Compound & Space group & Functional & Remark & F-site bond distance averaged over the first neighbor shell [Å] \\
\hline
K2OsF5Br & I4mm & DFT-PBE & doubtful & 1.962 \\
ZrF4 & P2/c & r²SCAN+D3(BJ) & - & 2.117 \\